Calculated properties

Crystal  Symmetry  System  Functional  Remark  Result
monoclinic RbInP  C2/m  neutral indium vacancy (VIn), 36 atoms per supercell  RS-DDH  -  net spin moment of the cell 1 μB; largest spin moment on one atom 0.180 μB
hexagonal potassium bismuthide  P6_3/mmc  (0001) facet, d_slab = 10.9 Å  DFT-LDA  -  theoretical band gap 0.29 eV
hexagonal Mo3GaSe3  P6_3/m  zinc replacing gallium (ZnGa), site fraction 1/4  r2SCAN meta-GGA  -  theoretical gap between filled and empty levels 0.000 eV
rhombohedral La2FePdO6  R-3  neutral lanthanum vacancy (VLa), 30 atoms per supercell  MS1  not the ground state  density of states within about 0.4 eV of the Fermi level 0.048 states/eV per atom; spin polarisation near the Fermi level -4.13 %; net spin moment of the cell 15 μB; largest spin moment on one atom 3.989 μB
monoclinic WHfTeS3  Cm  -  rVV10  doubtful: the cell and its end members may not have kept one structure  energy of mixing from WHfTe4 and WHfS4 in the Cm structure 17.99 meV/atom
trigonal LaPdIn  P31m  -  r2SCAN meta-GGA  -  lattice constant a 7.701 Å; lattice constant c 4.237 Å
W3MoC4  Imm2  (100) surface, 5.8 Å film  PET-OMat-S (machine-learned potential)  -  surface energy 3.55 J/m²
Zr4TaS10  C2/m  sheet, 2 layers  SCAN+rVV10  -  density of states within about 0.2 eV of the Fermi level 0.274 states/eV per atom
cubic ScVF6  Fm-3m  neutral vanadium vacancy (Vac_{V}), relative to the pure elements, supercell of 32 atoms  DFT (PBEsol)  -  defect formation energy 8.79 eV
TlCuS  P4/nmm  sheet, 2 layers  HSE06 hybrid DFT  -  electron affinity 2.39 eV
monoclinic Ca2Sn3O8  C2/m  -  r2SCAN meta-GGA  -  lattice constant a 11.36 Å; lattice constant b 6.349 Å; lattice constant c 5.335 Å
tetragonal Sc2HfIn  P4/mmm  (110) facet, d_slab = 6.9 Å  HSE03+SOC  -  theoretical band gap 0.00 eV
tetragonal Ir2CoNi  I-4m2  (100) facet, d_slab = 7.2 Å  r2SCAN meta-GGA  -  density of states within about 0.2 eV of the Fermi level 1.038 states/eV per atom; spin polarisation near the Fermi level -26.52 %; largest spin moment on one atom 2.123 μB
hexagonal ScPdSi  P-6m2  -  DFT (PBEsol)  -  bulk modulus 134 GPa
tetragonal V2Cr3  I4/mmm  neutral vanadium-on-chromium antisite defect (14-fold site), 25-atom cell, V-rich growth conditions  MACE-MPA-0 (machine-learned potential)  -  defect formation energy -0.11 eV
AgTl2VCl6  -  (10-10)-cut slab, thickness ≈ 12 Å, indices referred to the ordered cell, Br substituted for the outermost Cl  HSE06 hybrid DFT  -  largest spin moment on one atom 1.821 μB
trigonal Rh3Ge2  P-3m1  -  r2SCAN meta-GGA  -  lattice constant a 4.072 Å; lattice constant c 5.217 Å
rhombohedral bismuth  R-3m  substitutional strontium (SrBi), site fraction 1/32  MACE-MPA-0 (machine-learned potential)  -  substitution energy -1.00 eV
monoclinic Ta2Pb2Se3S  Cm  -  r2SCAN meta-GGA  -  mean distance from Se to its 3 nearest neighbours 2.595 Å; mean distance from S to its 3 nearest neighbours 2.473 Å
tetragonal NaAgIn2Te4  I-42m  (100) facet, d_slab = 16.0 Å  DFT (PBEsol)  -  electron affinity 4.39 eV
tetragonal Zn3Al2Sn3N8  P-4  neutral aluminum vacancy (VAl) (site 2 of 2), 32 atoms per supercell  HSE06 hybrid DFT  doubtful: the cell, or its vacuum, may be too small for this result  theoretical widest gap near the Fermi level 1.210 eV; theoretical gap between filled and empty levels 0.000 eV
tetragonal Hf5In  P4/mmm  neutral helium interstitial (He_{i}), 24 atoms per supercell  DFT (PBEsol)  -  density of states within about 0.4 eV of the Fermi level 0.984 states/eV per atom
monoclinic In8Ga4Sb5P7  C2  -  HSE06 hybrid DFT  doubtful: it includes the strain energy of another functional's geometry  energy of mixing from In2GaP3 and In2GaSb3 in the P-4m2 structure 50.94 meV/atom
rhombohedral antimony telluride  R-3m  bismuth replacing antimony (BiSb), site fraction 1/14  r²SCAN+rVV10  -  lattice constant a 4.299 Å; lattice constant c 31.02 Å; mean distance from the doped site to its 6 nearest neighbours 3.145 Å; change in volume per atom 0.516 %
orthorhombic MnPt3O6  Cmmm  neutral oxygen vacancy (VO) (3-fold site), relative to the pure elements, supercell of 30 atoms  r2SCAN meta-GGA  not the ground state  defect formation energy 2.53 eV
orthorhombic HfTi5C2N4  Pmm2  manganese replacing titanium (MnTi) (site 5 of 5), site fraction 1/20  DFT (PBEsol)  -  density of states within about 0.4 eV of the Fermi level 0.358 states/eV per atom; spin polarisation near the Fermi level 6.37 %; net spin moment of the cell 4.104 μB; largest spin moment on one atom 3.412 μB
orthorhombic TiTaPt2Al4  Pmm2  -  SCAN+rVV10  -  theoretical band gap 0.00 eV
tetragonal SrMg2InSn  I4mm  (100) facet, d_slab = 11.7 Å  DFT (PBEsol)  doubtful: the k-mesh, or the interpolation on it, may be too coarse  work function 3.63 eV
monoclinic Ti3TaAl4  C2/m  zinc replacing aluminum (ZnAl) (site 1 of 2), site fraction 1/16  r²SCAN+SOC  -  substitution energy 0.50 eV
triclinic In6As5Sb  P-1  neutral indium vacancy (VIn) (next to 6 As), 24 atoms per supercell  DFT (PBEsol)  -  density of states within about 0.4 eV of the Fermi level 0.542 states/eV per atom
tetragonal ScAgTe2  P-42_1m  (001) facet, d_slab = 13.7 Å  r2SCAN meta-GGA  -  ionization potential 5.29 eV
tetragonal In2CdGeSe4  I-42m  -  r²SCAN+rVV10  doubtful: the gap is so narrow that the bands may be crossed or inverted  theoretical band gap 0.11 eV